ordered Ta0.25Nb0.75Ni [I4mm]
functional: SevenNet-l3i5 (machine-learned potential)
average volume per atom: 14.5 Å^3/atom

Ca2LiCdGa6 [P-4m2], 1 + 1 superlattice
functional: rev-vdW-DF2
electronic density of states near the Fermi level (within about 0.4 eV): 0.314 states/eV per atom

CuLuSi [P63/mmc]
functional: SOGGA
E_form: -0.70 eV/atom

Cu2Pt3 [R-3m]
functional: HISS
electronic density of states near the Fermi level (within about 0.4 eV): 0.519 states/eV per atom